Task: estimate the binary-encounter-Bethe (BEB) theory on G0W0 levels//ωB97X-D3(BJ) result for gaseous HCHO (name: formaldehyde) (remark: not checked against measurements).
Answer: total electron-impact ionization cross section at 100 eV 4.03 Å², total electron-impact ionization cross section at 200 eV 3.40 Å², total electron-impact ionization cross section at 500 eV 2.09 Å² and total electron-impact ionization cross section at 1000 eV 1.29 Å²

Task: estimate the binary-encounter-Bethe (BEB) theory on G0W0 levels//ωB97X-D3(BJ) result for gaseous GeF4(PH3) (name: tetrafluoro(phosphine)germanium) (remark: not checked against measurements).
Answer: total electron-impact ionization cross section at 100 eV 11.4 Å², total electron-impact ionization cross section at 200 eV 9.94 Å², total electron-impact ionization cross section at 500 eV 6.31 Å² and total electron-impact ionization cross section at 1000 eV 3.95 Å²

Task: estimate the binary-encounter-Bethe (BEB) theory on G0W0 levels//ωB97X-D3(BJ) result for gaseous ReO2F2 (name: difluorodioxorhenium) (remark: not checked against measurements).
Answer: total electron-impact ionization cross section at 100 eV 9.44 Å², total electron-impact ionization cross section at 200 eV 8.46 Å², total electron-impact ionization cross section at 500 eV 5.49 Å² and total electron-impact ionization cross section at 1000 eV 3.47 Å²

Task: estimate the binary-encounter-Bethe (BEB) theory on G0W0 levels//ωB97X-D3(BJ) result for gaseous CF3COMe (name: 1,1,1-trifluoroacetone) (remark: not checked against measurements).
Answer: total electron-impact ionization cross section at 100 eV 10.6 Å², total electron-impact ionization cross section at 200 eV 9.47 Å², total electron-impact ionization cross section at 500 eV 6.10 Å² and total electron-impact ionization cross section at 1000 eV 3.84 Å²

Q: What does binary-encounter-Bethe (BEB) theory on G0W0 levels//ωB97X-D3(BJ) give for gaseous CoCl(OH) (name: chloro(hydroxo)cobalt) (remark: not checked against measurements)?
A: The total electron-impact ionization cross section at 100 eV is 8.57 Å², the total electron-impact ionization cross section at 200 eV is 7.43 Å², the total electron-impact ionization cross section at 500 eV is 4.78 Å² and the total electron-impact ionization cross section at 1000 eV is 3.03 Å².

Q: What does binary-encounter-Bethe (BEB) theory on G0W0 levels//ωB97X-D3(BJ) give for gaseous MoF5(SMe) (name: pentafluoro(methanethiolato)molybdenum) (remark: not checked against measurements)?
A: The total electron-impact ionization cross section at 100 eV is 16.3 Å², the total electron-impact ionization cross section at 200 eV is 14.2 Å², the total electron-impact ionization cross section at 500 eV is 9.06 Å² and the total electron-impact ionization cross section at 1000 eV is 5.68 Å².